When $\mathrm{N_{O}}$–$\mathrm{Al_{Si}}$ in α-quartz silica (in its lowest form at each charge) is calculated with DFT-HSE06 (remark: the supercell may bias an open shell's anisotropy; not checked against measurements), the lowest eigenvalue of the elastic dipole tensor in charge state 0 (positive for lattice expansion) is 0.6 eV, the P$_2$ (q = 0), elastic dipole tensor eigenvalue with P$_1$ ≤ P$_2$ ≤ P$_3$ (positive for expansion) is 2.9 eV and the maximum eigenvalue of the elastic dipole tensor P$_{ij}$ for q = 0 (positive = expansive) is 6.4 eV.